DFT results

PET-OMat-S (machine-learned potential) run on weberite-type La3TaO7, [100] axis strained uniaxially by -1% finished: total energy per atom referenced to zero strain = 0.791 meV atom⁻¹, uniaxial stress (tension positive) = -1.655 GPa
PBEsol run on Al2TeSe4 (I4/m, No. 87), +2% isotropic strain within the (001) plane finished: total energy per atom referenced to zero strain = 2.178 meV atom⁻¹, average in-plane normal stress (+ tensile, − compressive) = 0.718 GPa
MEAM (force field) run on CoPd3 (P4/mmm, No. 123), +1% isotropic strain within the (001) plane finished: total energy per atom referenced to zero strain = 2.106 meV atom⁻¹, average in-plane normal stress (+ tensile, − compressive) = 2.369 GPa
r²SCAN run on K2RbBiF6 (R3, No. 146), +3% (11-20) biaxial strain, out-of-plane dimension fixed finished: total energy per atom referenced to zero strain = 5.954 meV atom⁻¹, average in-plane normal stress (+ tensile, − compressive) = 1.450 GPa
PBEsol run on BiTeF (P6_3mc, No. 186), +1% isotropic strain within the (0001) plane finished: total energy per atom referenced to zero strain = 1.217 meV atom⁻¹, average in-plane normal stress (+ tensile, − compressive) = 0.720 GPa
vdW-DF-cx run on Mg2SeTe (I-42d, No. 122), +2.4% isotropic strain within the (001) plane finished: total energy per atom referenced to zero strain = 3.620 meV atom⁻¹, average in-plane normal stress (+ tensile, − compressive) = 0.761 GPa
r2SCAN+rVV10 run on SrPb3S4 (R-3m, No. 166), [1-100] axis strained uniaxially by -0.5% finished: total energy per atom referenced to zero strain = 0.135 meV atom⁻¹, uniaxial stress (tension positive) = -0.323 GPa
r²SCAN run on Na2PbHgCl6 (R3), +1.5% uniaxial strain along [1-100], other dimensions held finished: total energy per atom referenced to zero strain = 0.704 meV atom⁻¹, uniaxial stress (tension positive) = 0.555 GPa
PET-OMat-S (machine-learned potential) run on CrIr3 (Pm-3m, No. 221), +1.5% (110) biaxial strain, out-of-plane dimension fixed finished: total energy per atom referenced to zero strain = 14.42 meV atom⁻¹, average in-plane normal stress (+ tensile, − compressive) = 10.65 GPa
rVV10 run on MoO3-II (P21/m), +3% biaxial strain in the (001) plane finished: total energy per atom referenced to zero strain = 13.11 meV atom⁻¹, average in-plane normal stress (+ tensile, − compressive) = 5.086 GPa
MACE-MPA-0 (machine-learned potential) run on stannite Cu2CdSnTe4, [001] axis strained uniaxially by -1.6% finished: total energy per atom referenced to zero strain = 0.638 meV atom⁻¹, uniaxial stress (tension positive) = -0.400 GPa
SG4 run on GaB4As3PSb (P1), -0.8% uniaxial strain along [100] finished: total energy per atom referenced to zero strain = 0.576 meV atom⁻¹, uniaxial stress (tension positive) = -1.466 GPa
r²SCAN run on CdZn2STe2 (I-4m2, No. 119), [001] axis strained uniaxially by +3% finished: total energy per atom referenced to zero strain = 3.043 meV atom⁻¹, uniaxial stress (tension positive) = 1.236 GPa
r2SCAN+SOC run on Ag4AuSn (C2, No. 5), [001] axis strained uniaxially by -3.6% (remark: doubtful) finished: total energy per atom referenced to zero strain = 5.187 meV atom⁻¹
r²SCAN run on MgHgS2 (P3m1), +2.25% uniaxial strain along [1-100] finished: total energy per atom referenced to zero strain = 1.889 meV atom⁻¹, uniaxial stress (tension positive) = 1.127 GPa
EAM (force field) run on Cu2Au2Ag (C2/c, No. 15), -0.75% isotropic strain within the (001) plane finished: total energy per atom referenced to zero strain = 1.188 meV atom⁻¹, average in-plane normal stress (+ tensile, − compressive) = -1.698 GPa